According to DFT-LDA, ordered Mg0.25Cd0.75O (space group Pm-3m) has an electronic density of states near the Fermi level (within about 0.4 eV) of 0.029 states/eV per atom. According to DFT (PBEsol), the Ti_Nb defect in ScNbSi2 (space group Pmn2_1) (doped with 12.5% titanium, biaxially strained by -2.4% in the ordered crystal's own (010) plane) has a length of lattice vector a of 3.571 angstrom, a cell parameter along the b axis of 7.033 angstrom, a lattice constant c of 5.005 angstrom, a mean distance between the dopant and its 7 nearest neighbours of 2.637 angstrom and a ΔV/V (per-atom volumes) of 0.063 %. According to PBE+D3(BJ), a 2D slab of ordered GaSe0.5S0.5 (space group C2/m) (1 monolayer) has an energy of cleavage of 0.29 J m-2. At the r2SCAN meta-GGA level, a (110) slab of KCl (film thickness ~8 Å) shows an electron affinity χ of 0.83 eV. At the DFT (PBE) level, the (100) FeCoB2 surface (space group Pmn2_1) (thickness t = 6.0 Å) shows an electronic density of states near the Fermi level (within about 0.2 eV) of 0.632 states/eV per atom, a spin polarization around the Fermi energy of -44.65 % and a max. atomic spin moment ms of 1.902 Bohr magnetons. According to r²SCAN+SOC, ordered Ta0.5Nb0.5WS2Se2 (space group P-6m2) has an electronic density of states near the Fermi level (within about 0.4 eV) of 0.370 states/eV per atom. At the LDA+SOC level, a 2D slab of ZrSe3 (space group P2_1/m) (1 monolayer) shows an electron affinity χ of 5.02 eV. At the r2SCAN meta-GGA level, a 2D slab of Ta3Se4S2 shows a work function Φ of 4.86 eV. According to PBE+D3(BJ), Na6AsPS8 (space group P-4) has a theoretical band gap of 1.67 eV. At the PET-OMat-S (machine-learned potential) level, the Cd_Y defect in LaYO3 (space group P3m1) (sublattice concentration 1/6) shows a substitutional energy of 7.40 eV. According to RPBE, a (11-20) slab of ordered Sc0.5In0.5N (~7 Å thick, outermost Sc replaced by Y) has an ionisation energy of 3.99 eV. At the DFT (PBEsol) level, the Ge_Sb defect (6-fold site) in CaSb2 (space group P2_1/m) (sublattice concentration 1/16) shows a length of lattice vector a of 4.538 angstrom, a cell parameter along the b axis of 4.256 angstrom, a lattice constant c of 8.637 angstrom, a mean distance between the dopant and its 6 nearest neighbours of 3.021 angstrom and a ΔV/V (per-atom volumes) of -1.003 %.